Calculated properties

compound	symmetry	case	method	remark	result
trigonal NaMgCuF₆	P312	neutral copper self-interstitial, 27-atom cell, μi = μi(pure element)	DFT (r2SCAN)	doubtful	defect formation energy -2.0 eV
(11-20)-oriented trigonal Na₂LiCoH₆ surface	P-3m1	7.5 Å thin film	DFT (LDA)	doubtful: it includes the strain energy of another functional's geometry	surface energy 0.5 J/m²
(11-20)-oriented rhombohedral HfInSe₂ surface	R3m	7.2 Å thin film	hybrid DFT (HSE06)	doubtful: it includes the strain energy of another functional's geometry	surface energy 0.6 J/m²
Mg2Ru2P	C2/m	-	r2SCAN+D3(BJ)-ATM	-	density of states within about 0.4 eV of the Fermi level 0.332 states/eV per atom
PdAu2	R-3m	-	DFT (r2SCAN)	-	lattice constant a 2.873 Å; lattice constant c 41.90 Å; density 16.64 g/cm³; mean distance to the nearest neighbour 2.820 Å; shortest distance between two atoms 2.814 Å
tetragonal PtNiAl₂	I-4m2	zinc-on-platinum substitution, sublattice concentration 1/9	DFT-PBEsol	-	substitution energy 1.7 eV
(110)-oriented tetragonal TiTe₄ surface	P4/mcc	18.2 Å thin film	DFT-PBEsol	-	work function 4.4 eV
(001)-oriented cubic NaCrF₆ surface	Fm-3m	8.1 Å thin film	DFT (LDA)	-	computed band gap 0.0 eV
(100)-oriented tetragonal CaRuAsF surface	P4/nmm	4.0 Å thin film	hybrid DFT (HSE06)	doubtful: it includes the strain energy of another functional's geometry	surface energy 1.2 J/m²
rhombohedral LaNiO₃	-	rhodium-on-nickel substitution, 12.5% Rh substitution	DFT (r2SCAN)	doubtful	spin polarisation near the Fermi level 63.68 %; net spin moment of the cell 7.001 μB
(110)-oriented tetragonal Mg₄ZnSn₃ surface	P4/mmm	6.8 Å thin film	PET-OMAD-S (machine-learned potential)	-	surface energy 0.6 J/m²
cubic Mg₂Pd₆B	Fm-3m	-	PET-OMat-S (machine-learned potential)	-	volume 15 Å³ per atom